rhombohedral Si₃Te₄ (R-3m) (on the lattice of Ge3Te4) was studied in r²SCAN+rVV10 (remark: doubtful), where its electronic DOS in a window of about ±0.2 eV centered on the Fermi energy equals 0.459 states/eV per atom.